Q: What does r2SCAN give for ZrTi₂O₆ [Cm]?
A: The highest lattice vibrational frequency is 876 1/cm, the highest LO phonon frequency at Γ is 876 1/cm, the average phonon frequency is 385 1/cm, the Θ_D from the first moment of the phonon DOS is 739 K, the largest phonon DOS gap is 0 1/cm and the energy of zero-point lattice vibrations is 71.7 meV atom⁻¹.

Q: What does HSE06+SOC give for electron transport in spinel cadmium indium sulfide?
A: The peak thermoelectric power factor per relaxation time at 900 K for a thermopower magnitude of 100 μV/K or more is 7.9 ×10¹⁰ W/(m K² s).

Task: estimate the r2SCAN+rVV10 result for Ba₃SiS₅ [I4/mcm] (absolute temperature 300 K).
Answer: phonon frequency below which 50% of the heat is carried for a grain size of 100 nm 46 1/cm and phonon frequency below which 90% of the heat is carried for a grain size of 100 nm 175 1/cm

Task: estimate the r2SCAN result for Y₃BiO₇ [Cmcm] (remark: without LO-TO splitting).
Answer: highest-frequency Γ mode without LO–TO splitting 720 1/cm

Q: What does r2SCAN+U give for Y₂FeCrO₆ [P2₁/c]?
A: The percent change in lattice parameter a per 1% change in volume is 0.35, the relative change in lattice constant b (%) for a volume expansion of 1% is 0.27 and the % change in c per 1% change in cell volume is 0.37.

Task: estimate the r2SCAN result for CaSnO₂S [P4mm] (remark: signs depend on the cell's orientation).
Answer: piezo constant e15 0.02 C/m², piezo constant e31 0.10 C/m² and piezo constant e33 0.95 C/m²

Task: estimate the r2SCAN result for Dy2OS2 [P21/c].
Answer: average vibrational frequency of the dysprosium atoms 122 1/cm, average vibrational frequency of the oxygen atoms 422 1/cm and average vibrational frequency of the sulfur atoms 236 1/cm

Task: estimate the r2SCAN result for Cu₇Si [Fm-3m].
Answer: dω/dP of the highest-frequency phonon 4.3 cm-1/GPa, Gruneisen parameter of the highest phonon mode 2.51, lowest Grüneisen parameter among modes from 50 cm-1 upward 1.5 and K_0 167 GPa

Task: estimate the HSE06+SOC result for electron transport in MgHfWO₆ [P4₂nm].
Answer: thermoelectric power at 300 K and a carrier density of 1e+18 cm⁻³ -666 uV/K, thermoelectric power at 300 K and a carrier density of 1e+19 cm⁻³ -467 uV/K, thermoelectric power at 300 K and a carrier density of 1e+20 cm⁻³ -271 uV/K and thermoelectric power at 300 K and a carrier density of 1e+21 cm⁻³ -93 uV/K

Task: estimate the r2SCAN result for NaTa₃O₈ [Ibam].
Answer: static dielectric constant 42

Q: What does r2SCAN give for antiperovskite SrPt₃P?
A: The plasma frequency along the a axis is 3.5 eV and the c-axis plasma frequency is 4.1 eV.

Task: estimate the r2SCAN result for Tb2CuGe4O12 [P-1].
Answer: average vibrational frequency of the terbium atoms 141 1/cm, average vibrational frequency of the copper atoms 204 1/cm, average vibrational frequency of the germanium atoms 300 1/cm and average vibrational frequency of the oxygen atoms 467 1/cm